Simulation summary

When the point defect Ni_Ag in Sr3Pd7Ag2 [C2/m] (substituted fraction x = 1/6) is calculated with r²SCAN, the lattice parameter a is 9.591 Å, the lattice constant b is 5.529 Å, the unit-cell parameter c is 9.474 Å, the mean distance between the dopant and its 6 nearest neighbours is 2.647 Å and the relative change in volume per atom is -0.914 %. When the (100) surface of Zr2ZnIn [I4/mmm] (8.7 Å film) is calculated with r²SCAN, the specific surface energy is 1.5 J m⁻².